Calculated properties

hybrid DFT (HSE06) predicts that FeNiPt2 in P4/mmm (+1% biaxial strain in the (001) plane) has a density of states within about 0.2 eV of the Fermi level of 0.244 states/eV per atom, a spin polarisation near the Fermi level of -38.74 %, a largest spin moment on one atom of 3.761 μB, an energy relative to the unstrained cell of 2.628 meV/atom and a mean in-plane stress, positive in tension of 3.065 GPa.

M08-HX gives Cl4F4KRb3 in Amm2 (+1.8% shear strain between [001] and [100]) a calculated band gap of 7.77 eV.

r2SCAN+D3(BJ) predicts that AlBi3S6 in R3m has a volume of 24.0 Å³ per atom.

DFT (r2SCAN) gives Cd4O8SiSn in I-4 a volume of 14.7 Å³ per atom.

DFT (r2SCAN) gives CdF6Si in R-3 (-1% biaxial strain in the (10-10) plane) an energy relative to the unstrained cell of 0.559 meV/atom and a mean in-plane stress, positive in tension of -0.722 GPa.

DFT (PBEsol) gives Co2FeNPt in P4/mmm an elastic constant C13 of 156.8 GPa, an elastic constant C33 of 430.2 GPa, an elastic constant C44 of 105.4 GPa, a largest spin moment on one atom of 2.471 μB, a Poisson's ratio (Hill average) of 0.296 and a longitudinal speed of sound in a polycrystal of 5.953 km/s.

PET-OMAD-S (machine-learned potential) gives Ge5Si3W4 in Imm2 a lowest optical phonon at the zone centre (negative if imaginary) of 130.8 cm⁻¹.

optB88-vdW gives HfPtSe3Te in P3m1 (-0.75% biaxial strain in the (0001) plane) a volume of 25.6 Å³ per atom.

DFT (PBEsol) gives HfNb2Ru3 in P4/mmm a volume of 15.8 Å³ per atom.

DFT (PBEsol) gives CaFH2Rb in P4/mmm a mean electron mass of 0.47 electron masses.

DFT (PBEsol) gives CsRbTe in F-43m a lowest optical phonon at the zone centre (negative if imaginary) of 61.72 cm⁻¹, a mean electronic relative permittivity of 3.589, a long-wavelength refractive index (mean over directions) of 1.894 and a birefringence (extraordinary less ordinary index) of 0.000.

DFT (r2SCAN) gives CaGa4Mg2 in I4/mmm a density of states within about 0.2 eV of the Fermi level of 0.428 states/eV per atom.

r2SCAN+D3(BJ) gives Br4CdV in C2/m a mean electron mass of 0.37 electron masses.

PET-OMat-S (machine-learned potential) predicts that AgIr2Rh in Pmm2 has a bulk modulus of 211 GPa.

hybrid DFT (HSE06) predicts that AgGa2Ti in P4/mmm has an elastic Debye temperature of 349.9 K.

MACE-MPA-0 (machine-learned potential) predicts that CsCl-type CoFe (+2.4% biaxial strain in the (110) plane, other dimensions held) has an energy relative to the unstrained cell of 20.33 meV/atom and a mean in-plane stress, positive in tension of 11.04 GPa.